DFT results

## Ga2Hf4GeC (space group P-3m1, No. 164)
DFT-PBEsol results
V/N: 17.4 Å3/atom

## Fe2CoPd (space group Cmmm), +1.5% biaxial strain in the (001) plane
DFT-PBEsol results
V/N: 12.3 Å3/atom